Computed values

## Ni3Al4 (space group C2/m), (001) surface, 9.0 Å film
GGA-PBEsol results
surface energy: 1.63 J/m²

## sphalerite-type CdSe(1 1 0) surface, d_slab = 11.0 Å
optB88-vdW results
remark: doubtful: it includes the strain energy of another functional's geometry
surface energy: 0.43 J/m²

## ScInAl2N4 (scandium indium aluminum nitride) (space group R-3m, no. 166), (11-20) surface plane, d_slab = 7.7 Å
PET-MAD-S 1.6+D3(BJ) (machine-learned potential) results
surface energy: 2.95 J/m²

## wurtzite InP(10-10) surface (space group P63mc, no. 186), d_slab = 14.6 Å
MACE-MPA-0+D3(BJ) (machine-learned potential) results
surface energy: 0.72 J/m²
experiment: InP (F-43m): surface energy = 0.86 J/m² (single crystal, (110) face, indentation bend fracture)

## Ga3Al2Sb5 (gallium aluminum antimonide) (space group R3m, no. 160), (11-20) surface plane, d_slab = 8.7 Å
GGA-PBE results
remark: doubtful: it includes the strain energy of another functional's geometry
surface energy: 0.45 J/m²

## δ′-LiAl3 (space group Pm-3m), (111) surface, 11.6 Å film
LDA (VWN) results
remark: doubtful: it includes the strain energy of another functional's geometry
surface energy: 0.94 J/m²

## Pt3Al (space group Pm-3m), (111) surface, 8.9 Å film
RPBE results
remark: doubtful: it includes the strain energy of another functional's geometry
surface energy: 1.37 J/m²

## Nb2AsP(1 0 0) surface (space group Imm2, no. 44), d_slab = 6.7 Å
PW91 results
remark: doubtful: it includes the strain energy of another functional's geometry
surface energy: 2.33 J/m²